Computed values

At the PBEsol+DMFT level, tetragonal Al5Ru [I4/mcm, #140] shows a max. long-lived d moment (PM state) of 0.062 Bohr magnetons, a highest instantaneous on-site magnetic moment of the d electrons of 1.353 Bohr magnetons and a quasiparticle mass enhancement 1/Z of 1.029.

According to PBEsol+DMFT, Hf2NbRh6Zn3 [Immm] (-1.5% uniaxial strain along [010]) has a max. long-lived d moment (PM state) of 0.104 Bohr magnetons, a highest instantaneous on-site magnetic moment of the d electrons of 1.680 Bohr magnetons and a quasiparticle mass enhancement 1/Z of 1.091.

According to PBEsol+DMFT, trigonal Ga2Co2Ge [P-3m1, #164] has a max. long-lived d moment (PM state) of 0.148 Bohr magnetons, a highest instantaneous on-site magnetic moment of the d electrons of 1.363 Bohr magnetons and a quasiparticle mass enhancement 1/Z of 1.339.

At the PBEsol+DMFT level, RuSn2 [I4/mcm] shows a max. long-lived d moment (PM state) of 0.123 Bohr magnetons, a highest instantaneous on-site magnetic moment of the d electrons of 1.456 Bohr magnetons and a quasiparticle mass enhancement 1/Z of 1.137.

At the PBEsol+DMFT level, Hf2ZrVN4 [Pmm2] shows a max. long-lived d moment (PM state) of 0.496 Bohr magnetons, a highest instantaneous on-site magnetic moment of the d electrons of 1.788 Bohr magnetons and a quasiparticle mass enhancement 1/Z of 1.334.

According to PBEsol+DMFT, hexagonal TiN [P63/mmc, #194] has a max. long-lived d moment (PM state) of 0.091 Bohr magnetons, a highest instantaneous on-site magnetic moment of the d electrons of 1.401 Bohr magnetons and a quasiparticle mass enhancement 1/Z of 1.197.

According to PBEsol+DMFT, HfV2 [I4/mmm] has a max. long-lived d moment (PM state) of 0.333 Bohr magnetons, a highest instantaneous on-site magnetic moment of the d electrons of 1.931 Bohr magnetons and a quasiparticle mass enhancement 1/Z of 1.311.

At the PBEsol+DMFT level, Ir2CoNi [C2/m] (+0.75% uniaxial strain along [100]) shows a max. long-lived d moment (PM state) of 0.828 Bohr magnetons, a highest instantaneous on-site magnetic moment of the d electrons of 1.645 Bohr magnetons and a quasiparticle mass enhancement 1/Z of 1.753.

At the PBEsol+DMFT level, Heusler AlRu2Nb (+1.6% axial strain in the [001] direction) shows a max. long-lived d moment (PM state) of 0.075 Bohr magnetons and a highest instantaneous on-site magnetic moment of the d electrons of 1.649 Bohr magnetons.

At the PBEsol+DMFT level, tetragonal ordered Mo0.5W1.5Ta [P4/mmm, #123] shows a max. long-lived d moment (PM state) of 0.082 Bohr magnetons, a highest instantaneous on-site magnetic moment of the d electrons of 1.717 Bohr magnetons and a quasiparticle mass enhancement 1/Z of 1.010.

According to PBEsol+DMFT, PdAu4Sn [C2/m] (+0.75% biaxial strain in the (010) plane) has a max. long-lived d moment (PM state) of 0.019 Bohr magnetons, a highest instantaneous on-site magnetic moment of the d electrons of 0.628 Bohr magnetons and a quasiparticle mass enhancement 1/Z of 1.007.

At the PBEsol+DMFT level, orthorhombic Al5Rh3 [Fmm2, #42] shows a max. long-lived d moment (PM state) of 0.041 Bohr magnetons, a highest instantaneous on-site magnetic moment of the d electrons of 1.123 Bohr magnetons and a quasiparticle mass enhancement 1/Z of 1.052.